DFT results

With r²SCAN, we obtain for calcium zirconium oxide (R3c, no. 161) a κph,a (600 K, r2SCAN BTE) of 4.47 W m⁻¹ K⁻¹, a lattice thermal conductivity along the b axis at 600 K (BTE, r2SCAN) of 4.47 W m⁻¹ K⁻¹, a r2SCAN BTE lattice thermal conductivity along c at 600 K of 4.19 W m⁻¹ K⁻¹, a phonon mean-free-path at a normalised accumulated thermal conductivity of 0.5 at 600 K (Peierls–Boltzmann equation, r²SCAN) of 18.6 nm, an average LTC at 600 K excluding isotope scattering, from r2SCAN Boltzmann transport calculations of 4.39 W m⁻¹ K⁻¹ and a four-phonon (4ph) share of scattering among the phonons responsible for heat transport at 600 K from the Peierls–Boltzmann equation in r2SCAN of 8.8 %.
With r²SCAN, we obtain for SrY2O4 (Pnma) a κph,a (600 K, r2SCAN BTE) of 1.78 W m⁻¹ K⁻¹, a lattice thermal conductivity along the b axis at 600 K (BTE, r2SCAN) of 3.55 W m⁻¹ K⁻¹, a r2SCAN BTE lattice thermal conductivity along c at 600 K of 1.68 W m⁻¹ K⁻¹, a phonon mean-free-path at a normalised accumulated thermal conductivity of 0.5 at 600 K (Peierls–Boltzmann equation, r²SCAN) of 9.1 nm, an average LTC at 600 K excluding isotope scattering, from r2SCAN Boltzmann transport calculations of 2.34 W m⁻¹ K⁻¹ and a four-phonon (4ph) share of scattering among the phonons responsible for heat transport at 600 K from the Peierls–Boltzmann equation in r2SCAN of 17.2 %.